cubic ScRu2Bi (Fm-3m) by DFT-r2SCAN → solar-weighted absorptance of an optically thick sample 48 %, visible transmittance T_vis at a film thickness of 10 nm 18 %, average imaginary part of the interband relative permittivity (800–2500 nm) 18
tetragonal Zr2NiIr2CuAl2 (P-4m2) by DFT-r2SCAN → mean atomic volume 15.4 Å3/atom
Tl3BiTe (P21/m) by r2SCAN+rVV10 → Tl 6s orbital occupancy per atom 1.7, centre of gravity of the occupied Tl 6s states with respect to the Fermi energy -5.93 eV, Tl 6p orbital occupancy per atom 1.3, Bi 6s orbital occupancy per atom 1.8, centre of gravity of the occupied Bi 6s states with respect to the Fermi energy -11.05 eV, Bi 6p orbital occupancy per atom 3.1
orthorhombic Y3Ni4 (Immm) by DFT-r2SCAN → Bader partial charge averaged over Y sites 1.57 e, Bader partial charge averaged over Ni sites -1.18 e